Formula & Space group & Functional & Remark & Result \\
\hline
Mn$_2$Sn & I4/mmm, tetragonal & PET-OMat-S (machine-learned potential) & - & lowest optical phonon at the zone centre (negative if imaginary) 154.7 cm⁻¹ \\
Sr3TiSn2O9 & P-3m1 & PBEsol & doubtful & hole mass (harmonic mean over directions) 1.051 m_e \\